{"compound": "polar HfO2 with an O3c vacancy next to Sn (Δμ(O) = −2 eV)", "method": "VASP (HSE06 single points, Freysoldt)", "depth of the first electron [eV]": 3.30, "optical depth of the first electron [eV]": 4.88, "binding energy [eV]": 0.129}